First-principles data

With RPBE on r2SCAN geometries, we obtain for the recoil ejection of O from the surface of clean (-111) surface of monoclinic HfO2 (highest-lying O (2 O-Hf bonds to the surface) kicked 50° from the outward normal at a random open azimuth, 1.31 nm² in-plane cell, 0 K) (remark: not checked against measurements) an energy cost of removing a neutral oxygen atom with all atomic positions fixed of 9.26 eV.
With r2SCAN+rVV10 on r2SCAN geometries, we obtain for the recoil ejection of I from the surface of Si(111):H (1 H per top Si) after H → I exchange at 7.8 sites/nm² (momentum imparted along the outward normal to the topmost atom, I, held to the surface by 1 I-Si bond, 1.15 nm² surface cell at 0 K) (remark: the same calculation in r2SCAN missed its lab check on differences between elements' cohesive energies) an energy cost of removing a neutral iodine atom with all atomic positions fixed of 2.63 eV.